Calculated properties

[DFT-r2SCAN] tetragonal Sr2YPt4In3 (space group P-4m2): ε_2 at 0.5 eV excluding the intraband (Drude) term = 70, ε_2 at 0.75 eV excluding the intraband (Drude) term = 46, ε_2 at 1 eV excluding the intraband (Drude) term = 29, ε_2 at 1.25 eV excluding the intraband (Drude) term = 23, ε_2 at 1.5 eV excluding the intraband (Drude) term = 22, ε_2 at 2 eV excluding the intraband (Drude) term = 9.9
[DFT-r2SCAN] hexagonal SrAuGe (space group P-6m2): second-order elastic constant C11 = 124 GPa, second-order elastic constant C12 = 51.9 GPa, second-order elastic constant C13 = 45.3 GPa, second-order elastic constant C33 = 52.0 GPa, second-order elastic constant C44 = 27.4 GPa
[DFT-r2SCAN] Cu2AuZn2 (space group P4/mbm): plasma frequency ω_p = 6.76 eV, Fermi velocity v_F (rms) = 9.67 ×10⁵ m/s, product of electrical resistivity ρ and carrier mean free path λ = 11.2 ×10⁻¹⁶ Ω m², plasma frequency along the direction where it is lowest = 6.57 eV, max. plasma freq. = 7.12 eV, figure of merit ρλ along the optimal transport axis = 9.21 ×10⁻¹⁶ Ω m²
[DFT-r2SCAN] hexagonal LaRh3Si2 (space group P6/mmm): product of resistivity and electron mean free path along the least favourable axis = 41.7 ×10⁻¹⁶ Ω m²
[DFT-r2SCAN] orthorhombic Au3In2Si (space group Cmcm): indium electric field gradient (V_zz) = -3.85 ×10²¹ V/m², EFG asymmetry parameter η at the In site = 0.83, size of the In NMR quadrupolar coupling C_Q = 71.9 MHz, highest-frequency In NQR line = 11.3 MHz, silicon electric field gradient (V_zz) = -1.40 ×10²¹ V/m², EFG asymmetry parameter η at the Si site = 0.86
[r2SCAN+rVV10] Tl3MnAl2Te6 (space group C2/m): on-site magnetic moment m_Mn = 4.26 μ_B
[DFT-r2SCAN] La10Ge3Bi3 (space group P-62m): net spin moment μ_S from a spin-orbit calculation = 4.73 μB per formula unit
[DFT-r2SCAN] monoclinic Y2Mn3Si5 (space group Cm): first-neighbor distance r(Mn–Si) = 2.33 Å, first-neighbor distance r(Y–Si) = 2.90 Å
[DFT-r2SCAN] orthorhombic Pd5Ga3 (space group Cmmm): product of resistivity and electron mean free path along the least favourable axis = 16.5 ×10⁻¹⁶ Ω m²
[r2SCAN+rVV10] monoclinic Pt2CrSe6 (space group C2/m): chromium electric field gradient (V_zz) = 1.02 ×10²¹ V/m², EFG asymmetry parameter η at the Cr site = 0.98, size of the Cr NMR quadrupolar coupling C_Q = 3.71 MHz, highest-frequency Cr NQR line = 2.13 MHz
[DFT-r2SCAN] FeRh2Ir (space group Cmmm): product of resistivity and electron mean free path along the least favourable axis = 8.99 ×10⁻¹⁶ Ω m²
[DFT-HSE06] monoclinic MnPS (space group P21/c): calculated smallest direct band-gap energy E_g,dir = 0.74 eV
[r2SCAN+SOC] SrLaMgTaO6 (space group Pc): spin-orbit-induced spin splitting in the valence band = 0.00 meV, spin-splitting energy ΔE (CB) = 0.00 meV
[r2SCAN+SOC] orthorhombic BaPbAl4O8 (space group Imm2): spin-orbit-induced spin splitting in the valence band = 5 meV, spin-splitting energy ΔE (CB) = 23 meV, k-linear conduction-band spin-splitting coefficient = 0.11 eV Å
[r2SCAN+U] trigonal AcNpHfO6 (space group P-31c): actinium electric field gradient (V_zz) = -1.62 ×10²¹ V/m², EFG asymmetry parameter η at the Ac site = 0.00, hafnium electric field gradient (V_zz) = 9.75 ×10²¹ V/m², EFG asymmetry parameter η at the Hf site = 0.00, size of the Hf NMR quadrupolar coupling C_Q = 795 MHz, highest-frequency Hf NQR line = 170 MHz
[DFT-r2SCAN] tetragonal La2Pd4SnSi3 (space group P-4m2): second-order elastic constant C11 = 180 GPa, second-order elastic constant C12 = 69.7 GPa, second-order elastic constant C13 = 107 GPa, second-order elastic constant C33 = 161 GPa, second-order elastic constant C44 = 56.5 GPa, second-order elastic constant C66 = 35.4 GPa